compound & symmetry & theory & result \\
\hline
Ca7H12Br2 & P-6 & r²SCAN & hole mass (in the ab plane) 11 m_e; hole mass (along c) 1.6 m_e \\
Sc₂BaGe₃O₁₀ & P2₁/m & r²SCAN & hole mass (at 3° from a) 5.2 m_e; hole mass (along b) 7.2 m_e; hole mass (at 3° from the normal to the ab plane) 14 m_e \\